compound & symmetry & theory & remark & calculated bandgap energy [eV] \\
\hline
trigonal ordered CsGdSe$_{1.5}$S$_{0.5}$ & No. 156 & hybrid DFT (HSE06) & - & 2.6 \\
tetragonal Fe$_2$HfF$_8$ & No. 121 & hybrid DFT (HSE06) & - & 4.2 \\
Nd3CuSiS7 & P63 & hybrid DFT (HSE06) & 4f levels left out & 2.5 \\
orthorhombic Sc$_2$WC$_3$ & No. 55 & DFT (r2SCAN) & - & 0.0 \\